Calculated properties

Pd on Mo's site in free-standing monolayer 2H-MoTe2 | HSE06 hybrid DFT (remark: r2SCAN+rVV10 and HSE06 give different structures; such sites, shapes and spins missed their lab check) | distance from Pd to the nearest Te atom, charge state q = +1 2.64 Å | net Bader charge of Pd in the +1 charge state -0.30 e